DFT results

Crystal  Symmetry  System  Functional  Remark  Result
tantalum hemicarbide  P$\bar{3}$m1, no. 164  Al diffusion via vacancies, on Ta's site, paired with a vacancy of Ta  HSE06 on r²SCAN geometries  not checked against measurements; a hybrid on so coarse a k-mesh is unreliable in a metal; activation energies built on it missed their lab check  migration barrier within the (001) plane 3.68 eV
Ti2N  P42/mnm  Ru migration by the interstitial mechanism  HSE06 on r²SCAN geometries  not checked against measurements; a lower, disordered structure isn't counted; a hybrid on so coarse a k-mesh is unreliable in a metal  E$_{m}$ along [001] 0.33 eV
surface Si vacancy on Si-terminated LaSi$_{2}$(112) (ThSi$_{2}$ structure)  -  ideal cut, lowest-energy termination  RPBE  the same calculation in r2SCAN missed its lab check on pure metals' adatoms; a lower path may exist; this ideal face wouldn't be stable in equilibrium  E$_{m}$ (∥ [$\bar{1}$10]) 3.10 eV; total activation energy of diffusion (E$_{form}$ + E$_{mig}$) in the [$\bar{1}$10] direction, stoichiometric crystal at 300 °C 3.96 eV
MoP  P-6m2  Mo migration by the vacancy mechanism, self-diffusion  optB86b-vdW on r²SCAN geometries  not checked against measurements; a structure wasn't relaxed in its final electronic state; a saddle isn't fully relaxed; activation energies built on it missed their lab check  migration barrier within the (001) plane 3.98 eV; upper bound on the 3D migration barrier 5.50 eV
Mo  Im-3m  W migration by the vacancy mechanism, path: the lowest for long-range travel, on Mo's site, paired with a vacancy of Mo  r2SCAN  -  E$_{mig}$ 1.71 eV
titanium diboride  P6/mmm, no. 191  Si hopping between interstitial positions  PBEsol on r²SCAN geometries  not checked against measurements  migration barrier within the (001) plane 3.10 eV; upper bound on the 3D migration barrier 3.38 eV; energy of the true interstitial relative to the lowest-energy configuration, in which it occupies a host site 2.51 eV; E$_{m}$ for the direct interstitial mechanism, solute never residing on a host site 0.59 eV
diffusion of the Al self-interstitial along the Σ7 (321)[-111] symmetric tilt grain boundary in CsCl-type RuAl  -  -  RPBE  not checked against measurements  activation energy for migration along [$\bar{1}$11] 0.95 eV
nickel monosilicide  Pnma, no. 62  Au diffusion via vacancies, on Si's site, paired with a vacancy of Si, axes b < a < c  r2SCAN  not checked against measurements; activation energies built on it missed their lab check  E$_{m}$ along [010] 1.30 eV; upper bound on the 3D migration barrier 1.50 eV; highest saddle-point energy for solute jumps, relative to the most stable solute–vacancy pair 0.26 eV
β-gallium oxide  -  He hopping between interstitial positions, path: the lowest for long-range travel along one line, charge 0  HSE06  not checked against measurements  E$_{mig}$ 0.57 eV; pressure derivative of the migration barrier, dE_m/dP 2.1 Å³; ∂E$_{m}$/∂ε$_{biax}$ in the (001) plane, tensile strain positive -41 meV/%; slope of the hopping barrier versus tensile strain for uniaxial loading along [100] -18 meV/%
vacant Al site on the (211) surface of cubic L12 Al$_{3}$Sc with mixed Al/Sc termination  -  ideal cut, lowest-energy termination  PBEsol  the same calculation in r2SCAN missed its lab check on pure metals' adatoms  E$_{m}$ (∥ [01$\bar{1}$]) 1.15 eV; total activation energy of diffusion (E$_{form}$ + E$_{mig}$) in the [01$\bar{1}$] direction, stoichiometric crystal at 300 °C 1.83 eV
Ti$_{2}$AlN  P6$_{3}$/mmc, no. 194  Ru diffusion via vacancies, on Al's site, paired with a vacancy of Al  HSE06 on r²SCAN geometries  not checked against measurements; a hybrid on so coarse a k-mesh is unreliable in a metal; activation energies built on it missed their lab check  migration barrier within the (001) plane 0.99 eV; highest saddle-point energy for solute jumps, relative to the most stable solute–vacancy pair 0.99 eV
zirconium nitride  Fm$\bar{3}$m, no. 225  Pt diffusion via vacancies, on N's site, paired with a vacancy of N  r2SCAN  not checked against measurements; activation energies built on it missed their lab check  barrier to long-range 3D migration 3.42 eV; highest saddle-point energy for solute jumps, relative to the most stable solute–vacancy pair 2.97 eV
bixbyite In2O3  Ia-3  Fe migration by the vacancy mechanism, path: the lowest for long-range travel, on In's site, paired with a vacancy of In, charge -3  r2SCAN  not checked against measurements  E$_{mig}$ 1.91 eV
iridium  -  diffusion of the Pd$_\text{Ir}$-V$_\text{Ir}$ complex, path: the lowest for long-range travel  RPBE  -  E$_{mig}$ 2.49 eV
α-Al2O3  R-3c  N migration by the vacancy mechanism, path: the lowest for long-range travel, on O's site, paired with a vacancy of O, charge -1  HSE06  a loosely converged saddle; not checked against measurements  E$_{mig}$ 5.16 eV
titanium trialuminide  I4/mmm, no. 139  Ti_Al–V_Al defect complex, D022 structure  r2SCAN  this method missed its lab check on diffusion in compounds; its lowest form is Ti vacancy plus 2 × Ti on Al's site; uses lower magnetic states in which it wasn't relaxed  in-plane migration energy E$_{m}$ (⊥ c) 1.57 eV; activation energy for diffusion in the basal plane (formation + migration), stoichiometric crystal at 300 °C 4.87 eV; saddle-point energy relative to the unreconstructed defect, in the basal plane 1.29 eV; migration energy along the c axis 2.04 eV; defect formation energy plus migration barrier along the c axis, stoichiometric crystal at 300 °C 5.34 eV; activation energy for c-axis migration, measured from the lowest-lying metastable configuration on the path 1.76 eV
niobium carbide  Fm$\bar{3}$m, no. 225  Ru diffusion via vacancies, on Nb's site, paired with a vacancy of Nb  r2SCAN  not checked against measurements; activation energies built on it missed their lab check  barrier to long-range 3D migration 4.26 eV; highest saddle-point energy for solute jumps, relative to the most stable solute–vacancy pair 2.93 eV
dimolybdenum nitride  I4$_{1}$/amd, no. 141  Ni hopping between interstitial positions  HSE06 on r²SCAN geometries  not checked against measurements; the host's order may not be its lowest; the perfect host can distort, which makes this less sure; a lower, rearranged form of the interstitial may be missing; a hybrid on so coarse a k-mesh is unreliable in a metal  barrier to long-range 3D migration 1.98 eV
the Al vacancy on Al-terminated C2/m Al8Mo3(001)  -  ideal cut, lowest-energy termination, cell with β = 101°  PBEsol  the same calculation in r2SCAN missed its lab check on pure metals' adatoms; uses lower magnetic states in which it wasn't relaxed  E$_{m}$ (∥ [0$\bar{1}$0]) 1.11 eV; total activation energy of diffusion (E$_{form}$ + E$_{mig}$) in the [0$\bar{1}$0] direction, stoichiometric crystal at 300 °C 1.54 eV; migration energy barrier transverse to [0$\bar{1}$0] 1.11 eV; total activation energy of diffusion (E$_{form}$ + E$_{mig}$), direction perpendicular to [0$\bar{1}$0], stoichiometric crystal at 300 °C 1.54 eV
Li adatom on Li-terminated L12 Al3Li(100)  -  top atoms shifted to the lowest form found in the cut's own cell  PBEsol  the same calculation in r2SCAN missed its lab check on pure metals' adatoms; this form of the face wouldn't be stable in equilibrium  energy barrier to migration 0.17 eV; ΔE$_{f}$ + ΔE$_{m}$ for diffusive transport, stoichiometric crystal at 300 °C 0.35 eV
TiC  Fm-3m  Au migration by the interstitial mechanism  r2SCAN  not checked against measurements  barrier to long-range 3D migration 4.21 eV; formation energy of the highest transition state for Au migration, referenced to bulk Au 11.86 eV; energy of the true interstitial relative to the lowest-energy configuration, in which it occupies a host site 3.69 eV; E$_{m}$ for the direct interstitial mechanism, solute never residing on a host site 0.84 eV
TiAlN$_{2}$  I4$_{1}$/amd, no. 141  W hopping between interstitial positions, an ordered alloy  HSE06 on r²SCAN geometries  not checked against measurements; a hybrid on so coarse a k-mesh is unreliable in a metal  E$_{m}$ along [100] 2.87 eV
Ni2Al3  P-3m1  Al vacancy  r2SCAN  this method missed its lab check on diffusion in compounds  in-plane migration energy E$_{m}$ (⊥ c) 0.71 eV; activation energy for diffusion in the basal plane (formation + migration), stoichiometric crystal at 300 °C 3.74 eV; basal-plane migration barrier relative to the lowest metastable state on the path 0.66 eV; migration energy along the c axis 1.03 eV; defect formation energy plus migration barrier along the c axis, stoichiometric crystal at 300 °C 4.06 eV
tantalum nitride  P$\bar{6}$m2, no. 187  Ti hopping between interstitial positions  optB86b-vdW on r²SCAN geometries  not checked against measurements; a lower path may be missing  migration barrier within the (001) plane 2.09 eV; upper bound on the 3D migration barrier 2.51 eV; formation energy of the highest transition state for Ti migration, referenced to bulk Ti 12.73 eV
copper  Fm$\bar{3}$m, no. 225  point defect V$_\text{Cu}$, in a larger cell of 256 sites  RPBE  the same calculation in r2SCAN missed its lab check on diffusion in compounds, but not in pure metals  E$_{mig}$ 0.69 eV
zinc-blende GaAs  F-43m  P migration by the vacancy mechanism, path: the lowest for long-range travel, on As's site, paired with a vacancy of As, charge +1  HSE06  -  E$_{mig}$ 2.51 eV
hexagonal La2O3  P-3m1  H migration by the interstitial mechanism, path: the lowest for long-range travel within one plane, charge -1  PBEsol  not checked against measurements  E$_{mig}$ 1.38 eV; pressure derivative of the migration barrier, dE_m/dP 11.6 Å³; ∂E$_{m}$/∂ε$_{biax}$ in the (001) plane, tensile strain positive 70 meV/%; lower limit over orientations of the slope of hopping barrier versus tensile strain, uniaxial loading along [100] -76 meV/%; highest change in migration barrier per unit tensile strain over all orientations, uniaxial stress along [100] 59 meV/%
ZrC  Fm-3m  Cu migration by the vacancy mechanism, on C's site, paired with a vacancy of C  PBEsol on r²SCAN geometries  not checked against measurements; activation energies built on it missed their lab check  barrier to long-range 3D migration 2.93 eV; highest saddle-point energy for solute jumps, relative to the most stable solute–vacancy pair 1.51 eV
the Zr vacancy on Al/Zr-terminated CrB-type ZrAl(111)  -  ideal cut, lowest-energy termination  PBEsol  the same calculation in r2SCAN missed its lab check on pure metals' adatoms; its lowest form is Al vacancy plus Al on Zr's site  E$_{m}$ (∥ [10$\bar{1}$]) 1.76 eV; total activation energy of diffusion (E$_{form}$ + E$_{mig}$) in the [10$\bar{1}$] direction, stoichiometric crystal at 300 °C 2.53 eV; ΔE$_{mig}$ (∥ [10$\bar{1}$], relative to lowest metastable state on path) 1.43 eV
Ta4N3  I4/mmm  Mo migration by the vacancy mechanism, an ordered alloy, on Ta's site, paired with a vacancy of Ta  HSE06 on r²SCAN geometries  not checked against measurements; a hybrid on so coarse a k-mesh is unreliable in a metal; activation energies built on it missed their lab check  migration barrier within the (001) plane 4.81 eV
ditantalum nitride  P$\bar{3}$1m, no. 162  Sn diffusion via vacancies, on Ta's site, paired with a vacancy of Ta  r2SCAN  not checked against measurements; activation energies built on it missed their lab check  migration barrier within the (001) plane 4.18 eV; upper bound on the 3D migration barrier 4.62 eV; highest saddle-point energy for solute jumps, relative to the most stable solute–vacancy pair 1.14 eV
pentatitanium trisilicide  P6$_{3}$/mcm, no. 193  point defect Si$_\text{i}$  PBEsol  the same calculation in r2SCAN missed its lab check on diffusion in compounds; a lower path may exist  in-plane migration energy E$_{m}$ (⊥ c) 4.59 eV; activation energy for diffusion in the basal plane (formation + migration), stoichiometric crystal at 300 °C 6.04 eV